First-principles data

When V2MoTa3C6 in P4mm is calculated with DFT-PBEsol, the E_f is -0.47 eV/atom. When ordered Mg0.25Cd0.25Hg0.5Se in P3m1 is calculated with r2SCAN-L, the E_f is -0.60 eV/atom. We ran DFT-r2SCAN on ZnPb4SSe4 in R3m and found that its E_f is -0.53 eV/atom. We ran SCAN+rVV10 on Sc3Al4Ge2 in P-62m and found that its E_f is -0.58 eV/atom. When GaLi2NaI4 in I4/mmm is calculated with DFT (LDA), the E_f is -1.26 eV/atom. We ran rSCAN on LiSbS in P21/m (remark: doubtful: it includes the strain energy of another functional's geometry) and found that its E_f is -0.84 eV/atom. We ran r2SCAN+D3(BJ) on PtSr2H4 in I4/mmm and found that its E_f is -0.73 eV/atom. We ran DFT-PBEsol on MgZn4S5 in R3m and found that its E_f is -0.94 eV/atom. When Sb3AsN4O4 in P1 is calculated with DFT-PBEsol, the E_f is -0.05 eV/atom. We ran DFT-HSE06 on Ge3Te4 in R-3m (remark: doubtful: it includes the strain energy of another functional's geometry) and found that its E_f is -0.01 eV/atom. We ran r2SCAN+rVV10 on TiSnSe2Te2 in P2/m and found that its E_f is -0.63 eV/atom. When ScO2 in C2/m is calculated with MS2 (remark: doubtful: it includes the strain energy of another functional's geometry), the E_f is -3.11 eV/atom. When Ni2IrY3 in P4/mmm is calculated with DFT-PBEsol, the E_f is -0.49 eV/atom. We ran DFT-r2SCAN on BaPtSn2Si in I4mm and found that its E_f is -0.68 eV/atom. When In2Mg6O in P4/mmm is calculated with DFT-PBEsol, the E_f is -0.58 eV/atom. We ran DFT-PBEsol on Zn2Hg2Se2STe in Pm and found that its E_f is -0.37 eV/atom. We ran DFT-HSE06 on Al8La3Sr in P3m1 (remark: doubtful: it includes the strain energy of another functional's geometry) and found that its E_f is -0.47 eV/atom. We ran r2SCAN+D3(BJ)-ATM on ZnBeTe2 in Pmc21 (remark: doubtful: it includes the strain energy of another functional's geometry) and found that its E_f is -0.48 eV/atom. When ScFrTe2 in P63/mmc is calculated with PET-MAD-S 1.6 (machine-learned potential), the E_f is -1.44 eV/atom. We ran TPSS on ScNiGa in P63/mmc (remark: doubtful: it includes the strain energy of another functional's geometry) and found that its E_f is -0.64 eV/atom. We ran DFT-HSE06 on InLiP in P-3m1 and found that its E_f is -0.51 eV/atom. When GaAl3P2Bi2 in R3m is calculated with SevenNet-0 (machine-learned potential), the E_f is -0.14 eV/atom. We ran DFT-PBEsol on AlCuPtTi in F-43m and found that its E_f is -0.73 eV/atom. We ran RPA@r2SCAN on ZnPb2O3 in Immm and found that its E_f is -1.11 eV/atom. When RuKO3 in P21/m is calculated with DFT-PBEsol (remark: doubtful), the E_f is -1.25 eV/atom. When Pd3InSnSe2 in R-3m is calculated with PET-OMat-S (machine-learned potential), the E_f is -0.45 eV/atom. We ran DFT-PBEsol on CdK2SiSe4 in I-42m and found that its E_f is -0.86 eV/atom. We ran DFT-r2SCAN on Ga2CaTe4 in P-42m and found that its E_f is -0.70 eV/atom. When Zn2RhSc3 in P4/mmm is calculated with DFT-HSE06, the E_f is -0.67 eV/atom. We ran DFT (LDA) on ordered CdS0.25Se0.25Te0.5 in P-42m and found that its E_f is -0.46 eV/atom. When SnHf2 in I4/mcm is calculated with DFT (LDA), the E_f is -0.36 eV/atom. When hafnium monosulfide (HfS) in P63/mmc is calculated with DFT-HSE06, the E_f is -1.52 eV/atom.